DFT results

| Formula | Case | Theory | Remark | Result |
|---|---|---|---|---|
| V_O–N complex near the a-Al$_{2}$O$_{3}$/a-InGa$_{3}$Zn$_{2}$O$_{8}$ interface | 0.8 Å into the amorphous InGa3Zn2O8 from interface 2 | r²SCAN | one site in one model; a lower structure may be missing; includes a wider rearrangement of the stack; not checked against measurements | binding energy (positive if bound) relative to a free N atom (charge +2 before and after) 1.30 eV; binding energy (positive if bound) relative to a free N atom (Fermi level at the VBM of amorphous InGa3Zn2O8) 2.32 eV |
| V_O–N complex near the a-Al$_{2}$O$_{3}$/a-InGaZn$_{4}$O$_{7}$ interface | 2.2 Å into the amorphous InGaZn4O7 from interface 1 | HSE | one site in one model; a lower structure may be missing; the passivant doesn't stay bonded at the defect; includes a wider rearrangement of the stack; not checked against measurements | binding energy (positive if bound) relative to a free N atom (Fermi level at the VBM of amorphous InGaZn4O7) 4.96 eV |
| V_O–N complex near the a-HfO$_{2}$/a-In$_{3}$GaZn$_{2}$O$_{8}$ interface | 0.1 Å into the amorphous HfO2 from interface 1 | r²SCAN | one site in one model; a lower structure may be missing; not checked against measurements | binding energy (positive if bound) relative to a free N atom (charge +2 before and after) 1.42 eV; binding energy (positive if bound) relative to a free N atom (Fermi level at the CBM of amorphous In3GaZn2O8) 2.98 eV |
| regular Si-Si bond with added N near the interface of nitrided SiO2 on Si(001) | 1.2 Å into the Si from interface 1 | HISS | one site in one model; not checked against measurements | binding energy (positive if bound) relative to a free N atom (charge 0 before and after) 4.65 eV; binding energy (positive if bound) relative to a free N atom (Fermi level at the VBM of Si) 4.65 eV; binding energy (positive if bound) relative to a free N atom (Fermi level at mid-gap of Si) 4.95 eV; binding energy (positive if bound) relative to a free N atom (Fermi level at the CBM of Si) 5.66 eV |
| V_O–N complex near the a-Al$_{2}$O$_{3}$/a-InGaZnO$_{4}$ interface | 2.4 Å into the amorphous InGaZnO4 from interface 1 | r²SCAN | one site in one model; a nearby site is lower; a lower state of another sort isn't counted; a lower structure may be missing; includes a wider rearrangement of the stack; not checked against measurements | binding energy (positive if bound) relative to a free N atom (charge +2 before and after) 2.60 eV |
| N-decorated O vacancy near the interface of amorphous SiO$_{2}$ on amorphous InGaZnO$_{4}$ (interface model 2) | 0.5 Å into the amorphous InGaZnO4 from interface 2 | r²SCAN | one site in one model; the defect moves or rebonds away from this site; a lower structure may be missing; not checked against measurements | binding energy (positive if bound) relative to a free N atom (Fermi level at mid-gap of amorphous InGaZnO4) 2.05 eV; binding energy (positive if bound) relative to a free N atom (Fermi level at the CBM of amorphous InGaZnO4) 4.31 eV |
| V_O–N complex near the a-HfO$_{2}$/a-InGaZn$_{4}$O$_{7}$ interface | 6.7 Å into the amorphous InGaZn4O7 from interface 1 | HISS | one site in one model; a lower structure may be missing; includes a wider rearrangement of the stack; not checked against measurements | binding energy (positive if bound) relative to a free N atom (charge +2 before and after) 1.29 eV; binding energy (positive if bound) relative to a free N atom (Fermi level at the VBM of amorphous InGaZn4O7) 3.02 eV; binding energy (positive if bound) relative to a free N atom (Fermi level at mid-gap of amorphous InGaZn4O7) 1.32 eV |
| V_O–N complex near the a-Al$_{2}$O$_{3}$/a-In$_{3}$GaZn$_{2}$O$_{8}$ interface | 2.6 Å into the amorphous In3GaZn2O8 from interface 1 | HISS | one site in one model; not checked against measurements | binding energy (positive if bound) relative to a free N atom (charge +1 before and after) 2.25 eV; binding energy (positive if bound) relative to a free N atom (charge 0 before and after) 3.40 eV |
| an O vacancy with added N near the interface of amorphous HfO2 on amorphous In2O3 | 1.3 Å into the amorphous In2O3 from interface 1 | HSE | one site in one model; a nearby site is lower; a lower state of another sort isn't counted; a lower structure may be missing; includes a wider rearrangement of the stack; an unsure charge correction; not checked against measurements | binding energy (positive if bound) relative to a free N atom (Fermi level at the VBM of amorphous In2O3) 7.33 eV; binding energy (positive if bound) relative to a free N atom (Fermi level at mid-gap of amorphous In2O3) 5.29 eV; binding energy (positive if bound) relative to a free N atom (Fermi level at the CBM of amorphous In2O3) 3.26 eV |
| V_O–N complex near the a-HfO$_{2}$/a-InGa$_{3}$Zn$_{2}$O$_{8}$ interface | 1.0 Å into the amorphous HfO2 from interface 1 | HISS | one site in one model; includes a wider rearrangement of the stack; a lower structure may be missing; not checked against measurements | binding energy (positive if bound) relative to a free N atom (charge +2 before and after) 1.25 eV; binding energy (positive if bound) relative to a free N atom (Fermi level at the VBM of amorphous InGa3Zn2O8) 7.25 eV; binding energy (positive if bound) relative to a free N atom (Fermi level at mid-gap of amorphous InGa3Zn2O8) 3.44 eV; binding energy (positive if bound) relative to a free N atom (Fermi level at the CBM of amorphous InGa3Zn2O8) 3.98 eV |
| an O vacancy with added N near the interface of amorphous Al2O3 on amorphous SiO2 | 1.2 Å into the amorphous Al2O3 from interface 1 | r²SCAN | one site in one model; not checked against measurements | binding energy (positive if bound) relative to a free N atom (charge 0 before and after) 6.45 eV; binding energy (positive if bound) relative to a free N atom (Fermi level at the CBM of amorphous Al2O3) 9.33 eV |